AlScO$_3$ (space group No. 148) | DFT-r2SCAN | electronic permittivity by r2SCAN 3.84
spinel Al$_5$CuS$_8$ | DFT-r2SCAN | electronic permittivity by r2SCAN 6.13
AlMg$_2$AgTe$_4$ (space group No. 82) | DFT-r2SCAN | electronic permittivity by r2SCAN 6.02
TiLaSbO$_6$ (space group No. 149) | DFT-r2SCAN | electronic permittivity by r2SCAN 4.24
B3 CaTe | DFT-r2SCAN | electronic permittivity by r2SCAN 3.94
Ag3CuS2 (space group I41/a) | DFT-r2SCAN | electronic permittivity by r2SCAN 8.74
WSrN$_3$ (space group No. 14) | DFT-r2SCAN | electronic permittivity by r2SCAN 7.30
InGeO$_3$ (space group No. 162) | DFT-r2SCAN | electronic permittivity by r2SCAN 3.85
CdMg$_4$Se$_5$ (space group No. 36) | DFT-r2SCAN | electronic permittivity by r2SCAN 4.58
Ga$_3$InO$_6$ (space group No. 8) | DFT-r2SCAN | electronic permittivity by r2SCAN 3.88
Zn$_4$Te$_3$S (space group No. 215) | DFT-r2SCAN | electronic permittivity by r2SCAN 7.31
Zn$_4$Si$_2$O$_7$(OH)$_2$·H$_2$O (space group No. 44) | DFT-r2SCAN | electronic permittivity by r2SCAN 2.68
rock-salt SrS (space group Fm-3m) | DFT-r2SCAN | electronic permittivity by r2SCAN 4.30; vs experimental value: electronic permittivity 4.4 (rock-salt)
Zn$_2$HgMg$_2$Se$_5$ (space group No. 119) | DFT-r2SCAN | electronic permittivity by r2SCAN 6.04
orthorhombic Sr$_2$Si | DFT-r2SCAN | electronic permittivity by r2SCAN 12.42
WNa$_3$N$_3$ (space group No. 9) | DFT-r2SCAN | electronic permittivity by r2SCAN 4.21